| crystal | space group | case | functional | remark | result |
|---|---|---|---|---|---|
| LaZnP | Cmcm | - | PET-OMat-S (machine-learned potential) | - | highest zone-centre vibration of the computed cell 328.6 cm⁻¹ |
| W2RuAl | I4/mmm | - | r²SCAN | - | volume 14.9 Å³ per atom |
| LaAu4 | I4/mmm | - | PET-OMAD-S (machine-learned potential) | without LO-TO splitting | top optical phonon 170 cm⁻¹ |
| WMoPt2 | I4/mmm | - | r2SCAN+SOC | doubtful: it includes the strain energy of another functional's geometry | energy of formation -0.20 eV per atom |
| ZrSnO4 | P2_1/c | - | r²SCAN | - | mean distance from the Zr site to its 6 nearest neighbours 2.105 Å |
| NaIn3P2Te2 | P-4m2 | -2% biaxial strain in the (001) plane | HSE06 | - | strain normal to the (001) plane 1.893 % |
| CuSiO3 (copper(II) metasilicate) | Pmma | - | HSE06+D3(BJ) | not the ground state | lowest optical phonon at the zone centre (negative if imaginary) 48.15 cm⁻¹ |
| SrNi4O8 | R-3m | - | HSE06 | - | largest spin moment on one atom 1.729 μB |
| In4NAs3 | Pmm2 | - | GAM | - | volume 26.8 Å³ per atom |
| RuRh2Pt | P4/mmm | - | SCAN | - | energy of formation -0.06 eV per atom |
| AgCu2Al4 | Cmmm | - | LDA | - | volume 14.7 Å³ per atom |
| Al7P5As2 | R3m | - | PBEsol | - | lowest optical phonon at the zone centre (negative if imaginary) 48.26 cm⁻¹; mean electronic relative permittivity 8.625; mean lattice thermal conductivity at 300 K 38.38 W/(m K); lattice thermal conductivity across the c axis at 300 K 46.11 W/(m K); lattice thermal conductivity along the c axis at 300 K 22.91 W/(m K); mean lattice thermal conductivity at 300 K with a single isotope of each element 38.38 W/(m K) |
| Ga2Al2P3Sb | C2 | at 1.5 GPa | HSE06 | - | volume 22.0 Å³ per atom |
| HfZrSiP | R3m | on the lattice of HfZrAsP | HSE06 | - | density of states within about 0.2 eV of the Fermi level 0.549 states/eV per atom; mean Fermi velocity 3.673 10⁵ m/s |
| Sr2CdI6 | C2/m | - | r2SCAN+rVV10 | - | volume 42.4 Å³ per atom |
| ZrNb4 | C2/m | - | HSE06 | without LO-TO splitting | top optical phonon 167 cm⁻¹ |
| CeAu2Mg | Fm-3m | - | WC | - | net moment 0.15 μB per atom |
| Y2Ru3Ni | R-3m | - | r²SCAN | - | density 8.791 g/cm³; mean distance to the nearest neighbour 2.761 Å; lattice constant a 5.212 Å; lattice constant c 13.00 Å; mean distance from the Y site to its 16 nearest neighbours 3.109 Å |
| γ-TiAl | P4/mmm | -2% uniaxial strain along [001] | LDA | - | volume 15.2 Å³ per atom |
| CrIr3 | R-3m | - | r²SCAN | - | density of states within about 0.4 eV of the Fermi level 0.679 states/eV per atom; spin polarisation near the Fermi level 36.68 %; highest zone-centre vibration of the computed cell 243.1 cm⁻¹ |
| CoBi2O6 | P-31m | +1.6% uniaxial strain parallel to [0001] | r²SCAN | - | lowest optical phonon at the zone centre (negative if imaginary) 31.92 cm⁻¹ |
| Ti2VGe2Si4 | C222 | - | HSE06 | - | volume 13.9 Å³ per atom |
| Hg3ZnS2Te2 | Pmm2 | (001) in-plane biaxial strain of -1.2% | r²SCAN | - | energy relative to the unstrained cell 1.246 meV/atom; mean in-plane stress, positive in tension -0.583 GPa |
| Nb2W5 | R-3m | (0001) in-plane biaxial strain of +0.5% | vdW-DF3-opt2 | - | volume 16.4 Å³ per atom |
| ZrRuCoAl | F-43m | - | vdW-DF2 | - | computed band gap 0.00 eV |
| CoNi4 | Immm | - | PBEsol | - | density of states within about 0.2 eV of the Fermi level 1.300 states/eV per atom; spin polarisation near the Fermi level -75.01 %; shear modulus (Hill average) 116.1 GPa; Young's modulus (Hill average) 298.8 GPa; largest spin moment on one atom 1.748 μB; Poisson's ratio (Hill average) 0.287 |
| AlClBr2 | P1 | - | HSE06+D3(BJ) | - | energy of formation -1.54 eV per atom |
| ScTiZn | P4/nmm | - | PBEsol+SOC | doubtful: it includes the strain energy of another functional's geometry | energy of formation -0.19 eV per atom |
| Hf2Al | P6_3/mmc | - | HSE06 | - | elastic constant C33 225.8 GPa; elastic constant C44 75.65 GPa; Poisson's ratio (Hill average) 0.259; longitudinal speed of sound in a polycrystal 4.415 km/s; transverse speed of sound in a polycrystal 2.519 km/s; elastic Debye temperature 307.3 K |
| LuZrZnCd | I4/mmm | - | PBEsol | - | computed band gap 0.00 eV |
| Sr4Sb2O | I4mm | +2.4% (001) biaxial strain, out-of-plane dimension fixed | PBEsol | - | energy relative to the unstrained cell 11.34 meV/atom; mean in-plane stress, positive in tension 2.398 GPa |
| LaSc3S4 | Pm-3m | -0.75% biaxial strain in the (001) plane | SCAN+rVV10 | - | volume 19.6 Å³ per atom |